monoclinic As3Mo2 (space group #12), +0.8% biaxial strain in the (001) plane
functional: PBEsol
density of states within about 0.2 eV of the Fermi level: 0.400 states/eV per atom
energy relative to the unstrained cell: 1.825 meV/atom
mean in-plane stress, positive in tension: 2.099 GPa